First-principles data

## Zr₂Nb₂Al₃ [P6/mmm, No. 191]
r2SCAN results
net magnetic moment μ: 0.00 μB per atom

## MgCdSi [P6/mmm]
r2SCAN results
cell volume per atom: 19.2 Å3/atom

## YNb₃C₃ [P1, No. 1]
PBEsol results
net magnetic moment μ: 0.00 μB per atom

## WSi [P4/nmm, No. 129], (110) surface plane
r2SCAN results
work function: 4.52 eV

## GaTiIrO5 [Cc]
r²SCAN+U results
density ρ: 7.69 g/cm3

## MnGeO₄ [Pmma, No. 51], start: r²SCAN
DFT (r²SCAN) results
r²SCAN bandgap before the G₀W₀ correction: 0.63 eV

## ScOsO₄ [P-42₁m, No. 113]
r2SCAN results
net magnetic moment μ: 0.00 μB per atom

## Cu₃InO₃ [P2/c, No. 13]
r²SCAN+rVV10 results
cell volume per atom: 12.8 Å3/atom

## Sn(PO₄)Cl [C2/c, No. 15]
r2SCAN results
modulus of rigidity: 33 GPa
Young's modulus: 87 GPa

## TiP₂ [Pnma, No. 62]
r²SCAN+rVV10 results
cell volume per atom: 14.1 Å3/atom

## FeNi₂ [Cmcm, No. 63]
r2SCAN results
compression modulus: 204 GPa

## CrHf₃N₅ [Cmc2₁, No. 36]
r2SCAN results
calculated bandgap energy: 0.60 eV

## TaAs [P63/mmc]
r2SCAN results
density ρ: 12.30 g/cm3
energy of cohesion: 5.94 eV per atom
density of states at the Fermi level: 0.302 per eV per atom

## BaYCuFeO₅ [P4mm, No. 99]
r2SCAN results
formation energy from the elements: -2.44 eV per atom

## Zn₇Mo₆O₂₄ [P-1, No. 2]
r²SCAN+U results
net magnetic moment μ: 0.00 μB per atom

## PrZn3MnN4 [P-42m]
r2SCAN results
density ρ: 5.87 g/cm3
decomposition energy (negative if stable): 189 meV per atom
density of states at the Fermi level: 0.45 per eV per atom

## CuAuGeSe₃ [Pca2₁, No. 29]
r²SCAN+rVV10 results
formation energy from the elements: -0.18 eV per atom

## Nb₂Te₅ [Cmcm, No. 63]
r²SCAN+rVV10 results
cell volume per atom: 28.5 Å3/atom

## ZrMoO₅ [P-1, No. 2]
r²SCAN+rVV10 results
density ρ: 5.18 g/cm3
decomposition energy (negative if stable): 36 meV per atom

## B₂₁C₂ [C2/m, No. 12]
r2SCAN results
cell volume per atom: 7.3 Å3/atom

## LiZn₃PN₄ [P-43m, No. 215]
HSE06 results
calculated bandgap energy: 2.97 eV

## MgV₂Se₄ [C2/c, No. 15]
r²SCAN+rVV10 results
highest magnetic moment on any atom: 1.85 μ_B
J_s: 0.32 T
magnitude of the spin polarisation of the Fermi-level density of states: 100 %
energy of the lowest non-ferromagnetic order relative to the ferromagnetic state: 7 meV per magnetic atom

## ZnMo₂O₄ [Fd-3m, No. 227]
r²SCAN+U results
density ρ: 6.34 g/cm3
decomposition energy (negative if stable): -16 meV per atom

## ordered In₀.₅Al₀.₅As [Pna2₁, No. 33], light: sun, lifetime: 1, gap: HSE06, bands: semilocal
a photovoltaic cell's simulation (drift-diffusion, with HSE06's gap and AMSET on r²SCAN's bands) results
solar cell efficiency: 19.0 %
Voc (solar illumination): 0.88 V
short-circuit photocurrent normalised to incident solar power: 269 mA/W
FF under sunlight: 80 %

## Ac3Fe2Ge6 [P-4m2]
r2SCAN results
modulus of rigidity: 36 GPa
Young's modulus: 92 GPa

## Bi2Fe2O7 [Ima2], (310) surface
r2SCAN results
surface energy γ: 0.89 J m-2

## Zr₃CO₄ [Pnma, No. 62]
r²SCAN+rVV10 results
formation energy from the elements: -2.89 eV per atom

## Fe₄CoPd₆Pt₇ [Amm2, No. 38]
r2SCAN results
highest magnetic moment on any atom: 3.57 μ_B
magnitude of the spin polarisation of the Fermi-level density of states: 40 %

## ThFe₂SnC [Cmcm, No. 63], double counting: fixed, bands: pbesol, kelvin: 600
PBEsol+DMFT at 600 K with a fixed double counting, paramagnetic results
E_g (DMFT, paramagnetic): 0.0 eV
mass enhancement m*/m from DFT+DMFT: 2.20
DMFT Sommerfeld coefficient C_el/T per formula unit: 29.1 mJ/(mol K²)
largest persistent on-site moment along one axis in the paramagnetic DMFT solution: 0.91 μ_B
largest instantaneous local magnetic moment along one axis from DMFT: 1.99 μ_B

## Ag2Ge2RuS5 [P1]
r²SCAN+rVV10 results
net magnetic moment μ: 0.00 μB per atom

## Au₂Si₃Bi [P6₃/mmc, No. 194]
r2SCAN results
cell volume per atom: 20.7 Å3/atom

## NaAgSn₂F₁₀·2H₂O [C2/m, No. 12]
r2SCAN results
density ρ: 2.98 g/cm3
decomposition energy (negative if stable): 47 meV per atom
energy of cohesion: 3.78 eV per atom